DFT results

Compound & Symmetry & System & Theory & Result \\
\hline
TlCu2Se2 & I4/mmm & - & optB88-vdW & density of states within about 0.2 eV of the Fermi level 0.450 states/eV per atom \\
Ta3 W1 & P4/mmm, No. 123 & - & r2SCAN & density of states within about 0.2 eV of the Fermi level 1.024 states/eV per atom; mean Fermi velocity 5.777 10⁵ m/s; Drude plasma energy (mean over directions) 7.825 eV; Drude plasma energy (in the basal plane) 8.043 eV; Drude plasma energy (along c) 7.368 eV; resistivity times mean free path, ρλ (mean over directions) 5.435 10⁻¹⁶ Ω m² \\
As1 In2 N1 & R3m, No. 160 & - & PBE & density of states within about 0.2 eV of the Fermi level 0.184 states/eV per atom; mean Fermi velocity 3.552 10⁵ m/s \\
LiNi2Si & Fm-3m & on the lattice of LiCu2Si & WC & density of states within about 0.2 eV of the Fermi level 0.647 states/eV per atom; mean Fermi velocity 4.763 10⁵ m/s; largest spin moment on one atom 0.000 μB \\
hcp magnesium & P63/mmc, No. 194 & - & PBE & density of states within about 0.2 eV of the Fermi level 0.382 states/eV per atom; mean Fermi velocity 9.969 10⁵ m/s; Drude plasma energy (mean over directions) 7.750 eV; Drude plasma energy (in the basal plane) 7.537 eV; Drude plasma energy (along c) 8.159 eV; resistivity times mean free path, ρλ (mean over directions) 9.437 10⁻¹⁶ Ω m² \\
β-lithium aluminide & - & uniaxially strained by -1% along [110] & r2SCAN & density of states within about 0.2 eV of the Fermi level 0.134 states/eV per atom; energy relative to the unstrained cell 0.469 meV/atom; uniaxial stress, positive in tension -1.017 GPa \\
Al1 C1 Si1 Zr1 & P4/mmm, No. 123 & - & PBE & density of states within about 0.2 eV of the Fermi level 0.524 states/eV per atom; mean Fermi velocity 5.628 10⁵ m/s \\
OsO2 & P42/mnm & at 15 GPa & PBEsol & density of states within about 0.2 eV of the Fermi level 0.425 states/eV per atom; Drude plasma energy (mean over directions) 3.615 eV; Drude plasma energy (in the basal plane) 3.666 eV; Drude plasma energy (along c) 3.513 eV; resistivity times mean free path, ρλ (mean over directions) 14.77 10⁻¹⁶ Ω m²; resistivity times mean free path, ρλ (in the basal plane) 14.36 10⁻¹⁶ Ω m² \\